Computed values

Crystal, Symmetry, Case, Functional, Remark, Result
monoclinic zirconium oxide, "P2_1/c, #14", "complex formed by a titanium dopant on a zirconium site and a fluorine interstitial defect, lowest-energy configuration for each charge state", DD-r²SCAN, not checked against measurements, (−/2−) thermodynamic transition level above the valence band edge 4.22 eV; linear pressure coefficient of ε(-1/-2) − E_VBM 27 meV/GPa; pressure coefficient of the energy separation from the (-1/-2) level up to the CBM -25 meV/GPa
monoclinic hafnium dioxide, -, "complex formed by a sulfur dopant on an oxygen site and a hydrogen interstitial defect, at the O site with 3 Hf neighbors (average distance 2.08 Å), spin moment 0 μB in the +1 charge state and 1 μB in the 0 charge state", DD-r²SCAN, one charge is never the lowest (negative U), (+/0) thermodynamic transition level above the valence band edge 5.89 eV; (+/0) thermodynamic transition level below the conduction band edge 0.69 eV
Si2CN4 (silicon carbodiimide nitride), "Aea2, #41", sodium dopant on a silicon site, G₀W₀@r²SCAN + r²SCAN relaxation energies, an unsure finite-size correction; the host's gap may be too narrow; not converged with the cell's size; not checked against measurements, (2−/3−) thermodynamic transition level above the valence band edge 3.03 eV
ordered Hf0.5Zr0.5O2, "Pc, #7", "complex formed by an oxygen-site vacancy and a hydrogen interstitial defect, O site, CN = 2 Hf + 1 Zr, ⟨d⟩ = 2.11 Å, M = 1 μB (q = +2) and 0 μB (q = +1), metastable geometry for q = +2", HISS, one charge is never the lowest (negative U); the pair isn't bound at some charges; the host itself traps this carrier about as well; this method missed its lab check, (2+/+) thermodynamic transition level above the valence band edge 0.81 eV; (2+/+) thermodynamic transition level below the conduction band edge 5.68 eV
zinc-blende AlP, F-43m, Bi on P's site, r²SCAN with HSE06 band edges + a polaron self-interaction correction, "spin-orbit coupling matters here, and is left out", (+/0) thermodynamic transition level above the valence band edge 0.44 eV; (+/0) thermodynamic transition level below the conduction band edge 1.84 eV
GaN (gallium(III) nitride), -, "complex formed by a silicon dopant on a gallium site and a gallium-site vacancy, lowest-energy configuration for each charge state", HSE06, not checked against measurements, (−/2−) thermodynamic transition level above the valence band edge 1.92 eV; linear pressure coefficient of ε(-1/-2) − E_VBM 3 meV/GPa; pressure coefficient of the energy separation from the (-1/-2) level up to the CBM 35 meV/GPa
alpha-aluminium oxide, -, "arsenic dopant on an aluminum site, spin state with total moment 1 μB for defect charge -3 and 0 μB for defect charge -4, metastable form of the defect at charge -3", r2SCAN, one charge is never the lowest (negative U); an unsure charge correction; this method missed its lab check, (3−/4−) thermodynamic transition level above the valence band edge 5.94 eV; (3−/4−) thermodynamic transition level below the conduction band edge 1.21 eV
YAl3N4, "Cm, #8", "rhodium dopant on an yttrium site, ordered alloy", HSE06, less sure for a partly filled d or f shell; the host's gap may be too narrow, (2+/+) thermodynamic transition level above the valence band edge 0.80 eV; (2+/+) thermodynamic transition level below the conduction band edge 2.93 eV; (+/0) thermodynamic transition level above the valence band edge 1.71 eV; (+/0) thermodynamic transition level below the conduction band edge 2.02 eV; (0/−) thermodynamic transition level above the valence band edge 2.38 eV; (0/−) thermodynamic transition level below the conduction band edge 1.35 eV
monoclinic gallia, -, "complex formed by a calcium dopant on a gallium site and a gallium-site vacancy, Ga sites: CN = 4 to O, d_avg = 1.84 Å, and CN = 6 to O, d_avg = 2.00 Å, M = 0 μB (q = -2), 1 μB (q = -3), metastable at q = -2", r2SCAN, one charge is never the lowest (negative U); may be a broken-symmetry spin state; the pair isn't bound at some charges; an unsure charge correction; this method missed its lab check, (2−/3−) thermodynamic transition level above the valence band edge 0.90 eV; (2−/3−) thermodynamic transition level below the conduction band edge 2.12 eV
zinc-blende ZnSe, F-43m, "vacancy of Zn, net spin 1 μB at charge -1 and 0 μB at charge -2", HISS, this method missed its lab check, (−/2−) thermodynamic transition level above the valence band edge 0.86 eV; (−/2−) thermodynamic transition level below the conduction band edge 2.00 eV
YAG (yttrium aluminum garnet), "Ia-3d, #230", vanadium dopant on an yttrium site, DD-RSH-CAM, less sure for a partly filled d or f shell; the host's gap may be too wide; this method missed its lab check, (2+/+) thermodynamic transition level above the valence band edge 1.17 eV; (2+/+) thermodynamic transition level below the conduction band edge 6.91 eV; (+/0) thermodynamic transition level above the valence band edge 2.24 eV; (+/0) thermodynamic transition level below the conduction band edge 5.84 eV; (0/−) thermodynamic transition level above the valence band edge 5.35 eV; (0/−) thermodynamic transition level below the conduction band edge 2.72 eV
GaAs (gallium(III) arsenide), -, "complex formed by an arsenic-on-gallium antisite defect and a copper dopant on a gallium site, lowest-energy configuration for each charge state", HSE06, -, (0/−) thermodynamic transition level above the valence band edge 1.01 eV; linear pressure coefficient of ε(0/-1) − E_VBM 23 meV/GPa; pressure coefficient of the energy separation from the (0/-1) level up to the CBM 94 meV/GPa